{"compound": "cinnabar CdTe", "space_group": "No. 152", "method": "PBEsol", "photon energy at which the absorption coefficient reaches 10 μm⁻¹ [eV]": 2.090, "reflectivity at 589 nm [%]": 42.92, "real part of the complex refractive index at 589 nm": 4.745, "real part of the complex refractive index at 193 nm": 1.080, "k (193 nm)": 1.969, "lab value": "CdTe (F-43m): refractive index = 2.74 (at 1550 nm)"}
{"compound": "Ba4Ga6O12S", "space_group": "No. 217", "method": "DD-r2SCANH", "photon energy at which the absorption coefficient reaches 10 μm⁻¹ [eV]": 6.286, "reflectivity at 589 nm [%]": 6.295, "real part of the complex refractive index at 589 nm": 1.670, "k (589 nm)": 0.000, "real part of the complex refractive index at 193 nm": 2.092, "k (193 nm)": 0.207}
{"compound": "BaGeAs2O8", "space_group": "No. 12", "system": "+1.6% (001) biaxial strain, out-of-plane dimension fixed", "method": "HSE12", "photon energy at which the absorption coefficient reaches 10 μm⁻¹ [eV]": 6.541, "reflectivity at 589 nm [%]": 6.977, "real part of the complex refractive index at 589 nm": 1.718, "k (589 nm)": 0.000, "real part of the complex refractive index at 193 nm": 2.073, "k (193 nm)": 0.097}
{"compound": "Rb2KNb3O9", "space_group": "No. 156", "system": "at a pressure of 12 GPa", "method": "PBEsol", "photon energy at which the absorption coefficient reaches 10 μm⁻¹ [eV]": 2.743, "reflectivity at 589 nm [%]": 22.43, "real part of the complex refractive index at 589 nm": 2.800, "k (589 nm)": 0.002, "real part of the complex refractive index at 193 nm": 1.198, "k (193 nm)": 0.269}
{"compound": "SrCu2SiSe4", "space_group": "No. 23", "method": "GW (G0W0 from HSE06)", "photon energy at which the absorption coefficient reaches 10 μm⁻¹ [eV]": 3.165, "reflectivity at 589 nm [%]": 21.43, "real part of the complex refractive index at 589 nm": 2.724, "k (589 nm)": 0.035, "real part of the complex refractive index at 193 nm": 2.567, "k (193 nm)": 1.767}
{"compound": "LiCa2AgCl6", "space_group": "No. 146", "system": "at a pressure of 2 GPa", "method": "PBEsol", "photon energy at which the absorption coefficient reaches 10 μm⁻¹ [eV]": 4.973, "reflectivity at 589 nm [%]": 10.43, "real part of the complex refractive index at 589 nm": 1.954, "k (589 nm)": 0.000, "real part of the complex refractive index at 193 nm": 2.518, "k (193 nm)": 0.743}
{"compound": "CaTiF6", "space_group": "No. 148", "method": "HLE17", "photon energy at which the absorption coefficient reaches 10 μm⁻¹ [eV]": 5.074, "reflectivity at 589 nm [%]": 4.081, "real part of the complex refractive index at 589 nm": 1.506, "k (589 nm)": 0.000, "real part of the complex refractive index at 193 nm": 1.210, "k (193 nm)": 0.181}
{"compound": "TlRbSn2O3", "space_group": "No. 166", "system": "lattice parameters set to CsRbSn2O3 values", "method": "PBEsol", "photon energy at which the absorption coefficient reaches 10 μm⁻¹ [eV]": 1.617, "reflectivity at 589 nm [%]": 30.84, "real part of the complex refractive index at 589 nm": 2.607, "k (589 nm)": 1.438, "real part of the complex refractive index at 193 nm": 1.502, "k (193 nm)": 1.156}